DFT results

| Crystal | Case | Method | Remark | Result |
|---|---|---|---|---|
| Si3Ge (space group P-4m2) with substitutional P occupying 0.521% of the Si sublattice (1.9×10²⁰ atoms/cm³) | ordered alloy, periodic neutral doping, site next to 4 Si atoms, host r2SCAN lattice (no dopant-induced strain), site symmetry -42m, without spin-orbit coupling | DFT (r2SCAN) | not checked against measurements; another form is close in energy, and other methods may prefer it | separation above the conduction band edge of the valley at 0.33 of the way from Γ to Z, undoped host 0.189 eV; shift on doping of the conduction valley located 0.33 of the way from Γ to Z relative to the conduction band minimum -0.006 eV |
| Si3Ge (P-4m2) containing 1.5×10²¹ Tl atoms/cm³ in place of 4.17% of the Si atoms | chemically ordered alloy, neutral supercell dopants, site coordinated by 2 Si + 2 Ge, host r2SCAN lattice constants, mm2 site symmetry, SOC neglected | DFT (r2SCAN) | not checked against measurements; another form is close in energy, and other methods may prefer it | separation above the conduction band edge of the valley at 0.33 of the way from Γ to Z, undoped host 0.189 eV; shift on doping of the conduction valley located 0.33 of the way from Γ to Z relative to the conduction band minimum 0.000 eV |
| Si3Ge in the P-4m2 structure with 6.25% substitution of Ge by Ti (7.5×10²⁰ cm⁻³) | ordered alloy supercell, periodic charge-neutral doping, pristine r2SCAN lattice constants, SOC not included | LAK on r2SCAN geometries | not checked against measurements | separation above the conduction band edge of the valley at 0.33 of the way from Γ to Z, undoped host 0.156 eV |